When tetragonal Co2FeGa3 [P4/mmm] is calculated with PET-OMat-S (machine-learned potential) (remark: without LO-TO splitting), the top zone-centre optical mode is 263 1/cm.

We ran PET-MAD-S 1.6 (machine-learned potential) on Hg4Zn2Se5Te [P3m1] (remark: without LO-TO splitting) and found that its top zone-centre optical mode is 209 1/cm.

When rhombohedral ordered SnS0.25Te0.75 [R3m] is calculated with MACE-MPA-0 (machine-learned potential) (remark: without LO-TO splitting), the top zone-centre optical mode is 180 1/cm.

When tetragonal ScSi4TiZr4 [P4/m] is calculated with PET-OMat-S (machine-learned potential) (remark: without LO-TO splitting), the top zone-centre optical mode is 401 1/cm.

We ran HSE06+D3(BJ) on monoclinic C6H14O5 [C2] (at 3 GPa) (remark: without LO-TO splitting) and found that its top zone-centre optical mode is 3420 1/cm.

We ran CHGNet 0.3.0 (machine-learned potential) on cubic Ba2MgMnO6 [Fm-3m] (remark: without LO-TO splitting) and found that its top zone-centre optical mode is 529 1/cm.

When monoclinic C10H10Br6IN2P [C2/m] is calculated with SevenNet-0+D3(BJ) (machine-learned potential) (remark: doubtful: it relaxed to a cell whose proportions differ from the given one's by over 8%; without LO-TO splitting), the top zone-centre optical mode is 3204 1/cm.

When rhombohedral Ge11SiSn2 [R3m] is calculated with PET-MAD-S 1.6 (machine-learned potential) (remark: without LO-TO splitting), the top zone-centre optical mode is 382 1/cm.

We ran PET-MAD-S 1.6 (machine-learned potential) on tetragonal LaRuSn [P4/nmm] (remark: without LO-TO splitting) and found that its top zone-centre optical mode is 197 1/cm.

When AgGaClBr3 [P1] is calculated with PBEsol (remark: without LO-TO splitting), the top zone-centre optical mode is 338 1/cm.

We ran LDA on cubic Au7Zr [Fm-3m] (remark: without LO-TO splitting) and found that its top zone-centre optical mode is 181 1/cm.

When La6Sb3PSe2 [C2/m] is calculated with MACE-MPA-0 (machine-learned potential) (remark: without LO-TO splitting), the top zone-centre optical mode is 206 1/cm.

When tetragonal Ge4Hf4MoTaZr2 [I4mm] is calculated with r2SCAN (remark: without LO-TO splitting), the top zone-centre optical mode is 264 1/cm.

We ran PET-OMAD-S (machine-learned potential) on AgBGe4N4 [P-43m] (remark: without LO-TO splitting) and found that its top zone-centre optical mode is 1054 1/cm.

We ran SevenNet-0 (machine-learned potential) on trigonal BaBiO6Sb [P312] (remark: without LO-TO splitting) and found that its top zone-centre optical mode is 581 1/cm.

When CsCaP [P4/nmm] is calculated with LDA (remark: without LO-TO splitting), the top zone-centre optical mode is 257 1/cm.

When tetragonal Al3AsN2 [I-4m2] (+1.5% biaxial strain in the (001) plane, other dimensions held) is calculated with PBEsol (remark: without LO-TO splitting), the top zone-centre optical mode is 579 1/cm.

We ran SOGGA on orthorhombic NbNi2 [Immm] (remark: without LO-TO splitting) and found that its top zone-centre optical mode is 250 1/cm.

We ran PBEsol on cubic Pd2Si [Fm-3m] (remark: without LO-TO splitting) and found that its top zone-centre optical mode is 326 1/cm.

We ran PBEsol on monoclinic AgLiPb2S3 [Cm] (remark: without LO-TO splitting) and found that its top zone-centre optical mode is 391 1/cm.

When tetragonal CuMnRbTe2 [I-4m2] is calculated with MACE-MPA-0 (machine-learned potential) (remark: without LO-TO splitting), the top zone-centre optical mode is 178 1/cm.

We ran SevenNet-0 (machine-learned potential) on LaMgBi2 [I4/mmm] (remark: without LO-TO splitting) and found that its top zone-centre optical mode is 181 1/cm.

When trigonal Al4Co7Sn [P-3m1] is calculated with PBEsol (remark: without LO-TO splitting), the top zone-centre optical mode is 386 1/cm.

We ran PBEsol on tetragonal GePt2Pu2 [P4/mbm] (remark: not the ground state; without LO-TO splitting) and found that its top zone-centre optical mode is 159 1/cm.

We ran r2SCAN on TaNi6Sb [P4/mmm] (remark: without LO-TO splitting) and found that its top zone-centre optical mode is 254 1/cm.

We ran HSE06 on orthorhombic PbRh2Sn3 [Fmm2] (remark: without LO-TO splitting) and found that its top zone-centre optical mode is 222 1/cm.

When Zr6FeIn5 [Immm] is calculated with PET-OMat-S (machine-learned potential) (remark: without LO-TO splitting), the top zone-centre optical mode is 196 1/cm.

We ran MEAM (force field) on orthorhombic Co6FeMn [Cmmm] (remark: without LO-TO splitting) and found that its top zone-centre optical mode is 276 1/cm.

We ran PET-OMat-S (machine-learned potential) on MnGe2SeTe2 [I4/mmm] (remark: not the ground state; without LO-TO splitting) and found that its top zone-centre optical mode is 162 1/cm.

When orthorhombic PbS3Sn [Cmcm] is calculated with PBEsol (remark: without LO-TO splitting), the top zone-centre optical mode is 315 1/cm.

When monoclinic CsH2O8P2Sc [P2_1/c] (+4.5% uniaxial strain along [100], other dimensions held) is calculated with r2SCAN (remark: without LO-TO splitting), the top zone-centre optical mode is 3666 1/cm.

When Nb5Ir [C2/m] is calculated with PET-MAD-S 1.6 (machine-learned potential) (remark: without LO-TO splitting), the top zone-centre optical mode is 226 1/cm.